Calculated properties

| Crystal | System | Functional | Remark | Zero-field splitting D (spin-spin part only) [MHz] | Size of the zero-field splitting E (spin-spin part only) [MHz] |
|---|---|---|---|---|---|
| 4H-carborundum | complex of a nitrogen substitutional on carbon and a magnesium substitutional on silicon, 4H, q = +1, S = 1, C(h) and Si(k) sites, approx. Cs point group | HSE06 | such values missed their lab check; not corrected for spin contamination | 1522 | 202 |